DFT results

At the r²SCAN+rVV10 level, Ag1 Cd1 Cu1 Sc1 (#216) (on the lattice of ScAgCuIn) shows a density of states N(E) averaged over approximately EF ± 0.2 eV of 0.585 states/eV per atom and a Fermi-surface average of vF of 5.434 10⁵ m/s. According to r2SCAN meta-GGA, La1 Si3 Zr1 (#194) has a density of states N(E) averaged over approximately EF ± 0.2 eV of 0.229 states/eV per atom. At the PBEsol+SOC level, Cu1 Pd2 Y3 (#123) shows a density of states N(E) averaged over approximately EF ± 0.2 eV of 0.613 states/eV per atom. At the r²SCAN+rVV10 level, Ni1 Rh1 Sr1 (#74) (on the lattice of CaRhNi) shows a density of states N(E) averaged over approximately EF ± 0.2 eV of 0.638 states/eV per atom. At the WC level, Ge3 Pt1 Sr1 (#107) (+3.6% uniaxial strain along [001]) shows a density of states N(E) averaged over approximately EF ± 0.2 eV of 0.317 states/eV per atom, a total energy per atom referenced to zero strain of 6.744 meV per atom and an applied uniaxial stress (σ > 0 for tension) of 3.062 GPa. At the DFT-LDA level, Mg1 N2 Ta1 (#141) shows a density of states N(E) averaged over approximately EF ± 0.2 eV of 0.212 states/eV per atom. According to HSE06 hybrid DFT, YNiC2 (Amm2) has a density of states N(E) averaged over approximately EF ± 0.2 eV of 0.178 states/eV per atom and a Fermi-surface average of vF of 5.832 10⁵ m/s. According to rSCAN, C4 Hf2 V1 W1 (#47) has a density of states N(E) averaged over approximately EF ± 0.2 eV of 0.413 states/eV per atom.